{"compound": "Fe2CoMn3", "space_group": "P2/m", "method": "PET-OMat-S (machine-learned potential)", "remark": "not the ground state", "bulk modulus B_0 [GPa]": 116}
{"compound": "rock salt HfC", "space_group": "Fm-3m", "method": "AM05", "bulk modulus B_0 [GPa]": 255, "measured": "bulk modulus = 241 GPa (298 K)"}
{"compound": "PdNi2", "space_group": "C2/m", "method": "PET-OMat-S (machine-learned potential)", "bulk modulus B_0 [GPa]": 185}
{"compound": "TiS", "space_group": "I41md", "method": "MACE-MPA-0 (machine-learned potential)", "bulk modulus B_0 [GPa]": 165}
{"compound": "MnFeCo3Ni3", "space_group": "C2/m", "system": "constrained to the MnFePd3Ni3 lattice", "method": "SevenNet-0 (machine-learned potential)", "bulk modulus B_0 [GPa]": 99}
{"compound": "MgNi5Sn", "space_group": "P4/mmm", "method": "HSE06 hybrid DFT", "bulk modulus B_0 [GPa]": 139}
{"compound": "Re3Si2Te6", "space_group": "P-31c", "method": "PET-OMat-S (machine-learned potential)", "bulk modulus B_0 [GPa]": 80}
{"compound": "Co3Pt2PdNi6", "space_group": "Pmm2", "method": "EAM (force field)", "bulk modulus B_0 [GPa]": 191}
{"compound": "PbMnZnF6", "space_group": "P312", "method": "MACE-MPA-0 (machine-learned potential)", "bulk modulus B_0 [GPa]": 66}
{"compound": "TiCoNiAl", "space_group": "P4222", "method": "DFT (PBEsol)", "bulk modulus B_0 [GPa]": 184}
{"compound": "Ni2PdSn4", "space_group": "R-3m", "method": "PET-OMat-S (machine-learned potential)", "bulk modulus B_0 [GPa]": 96}
{"compound": "In3Sc2P5", "space_group": "R-3m", "method": "MACE-MPA-0 (machine-learned potential)", "bulk modulus B_0 [GPa]": 86}